First-principles data

Within r²SCAN, the (111) Ag$_8$Ba$_{16}$LaO$_{32}$Sc$_7$ surface (space group I4/mmm) is found to have a surface energy of 0.8 J/m^2.